Simulation summary

the third intermediate in the aqueous cleavage of the Si-Si bond of Si(OH)F-Si on an edge of a ten-atom cage cut from silicon and capped with H, as on a (100) face (a cluster model of silicon) by acid hydrolysis with H3O⁺ (3 further explicit waters, etchant at 1 mol/L, associative path; at this point: with the bond broken and a new group on the center) was studied in B3LYP-D4/C-PCM, where its d(Si–Si) for the bond to the leaving group equals 4.006 Å.
the second intermediate in the aqueous oxidation of the Si-Si bond of SiF3-SiH2SiH3 (a cluster model of silicon) by HO2⁻ (3 further explicit waters, etchant at 1 mol/L, multistep oxidation; at this point: adduct) was studied in B3LYP-D4/C-PCM, where its d(Si–Si) for the bond to the leaving group equals 2.392 Å.
TS1 for hydrolysis of the Si-Si bond of the Si cluster model Si(OH)3-SiF3 in water (3 further explicit waters, in pure water, associative path; at this point: Si-O forms) was studied in B3LYP-D4/C-PCM, where its d(Si–Si) for the bond to the leaving group equals 2.350 Å, its imaginary frequency magnitude equals 133 cm-1, its r(Si–O, forming) equals 2.334 Å and its angle between the forming bond and the leaving-group bond equals 176 degrees.
Within B3LYP-D4/C-PCM, the first transition state in the aqueous cleavage of the Si-Si bond of Si(OH)3-Si(OH)3 (a cluster model of silicon) by HF (3 further explicit waters, etchant at 1 mol/L, associative path; at this point: Si-F forms) is found to have a d(Si–Si) for the bond to the leaving group of 2.335 Å, an imaginary frequency magnitude of 122 cm-1, a r(Si–F, forming) of 2.129 Å and an angle between the forming bond and the leaving-group bond of 79 degrees.
Within B3LYP-D4/C-PCM, the third intermediate in the aqueous cleavage of the Si-Si bond of Si(SiH3)F2-SiH3 (a cluster model of silicon) by HF2⁻ (6 further explicit waters, etchant at 1 mol/L, associative path; at this point: with the bond broken and a new group on the center) is found to have a d(Si–Si) for the bond to the leaving group of 4.425 Å.
the third intermediate in the aqueous cleavage of the Si-Si bond of SiF3-Si(OH)3 (a cluster model of silicon) by F⁻ (3 further explicit waters, etchant at 1 mol/L, associative path; at this point: with the bond broken and a new group on the center) was studied in B3LYP-D4/C-PCM, where its d(Si–Si) for the bond to the leaving group equals 4.794 Å, its new-bond length d(Si–O) equals 1.670 Å and its angle between the newly bound group and the leaving group at the reaction center equals 52 degrees.
Within B3LYP-D4/C-PCM, the second intermediate in the aqueous cleavage of the Si-Si bond of Si(OSiH3)(SiH3)2-SiH3 (a cluster model of silicon under its native oxide) by HF2⁻ (3 further explicit waters, etchant at 1 mol/L, associative path; at this point: with the bond broken and a new group on the center) is found to have a d(Si–Si) for the bond to the leaving group of 3.847 Å, a new-bond length d(Si–F) of 1.649 Å and an angle between the newly bound group and the leaving group at the reaction center of 173 degrees.